Within HSE06, Rh on Sn's site in rutile SnO2 (space group P42/mnm) (charge 0, spin 1/2, about D2h symmetry, nucleus: Rh with 6 O at 1.97 to 2.01 Å, part of the defect and with the most spin) (remark: transition-metal guests' couplings missed their lab check; the orbital term is left out, and may be large) is found to have a ¹⁰³Rh isotropic hyperfine coupling constant A_iso of 41.0 MHz and an anisotropic ¹⁰³Rh hyperfine constant b (A∥ = a + 2b) of 23.6 MHz.
Ga-site Rh (Rh(Ga)) in InGaZnO4 (IGZO) (space group P2/m, no. 10) (Ga and Zn ordered in rows, charge -1, spin 1/2, about Cs symmetry, nucleus: Rh with 5 O at 2.07 to 2.25 Å, part of the defect and with the most spin) was studied in PBEsol on HSE06 geometries (remark: transition-metal guests' couplings missed their lab check; the orbital term is left out, and may be large), where its ¹⁰³Rh isotropic hyperfine coupling constant A_iso equals -15.6 MHz and its anisotropic ¹⁰³Rh hyperfine constant b (A∥ = a + 2b) equals -20.8 MHz.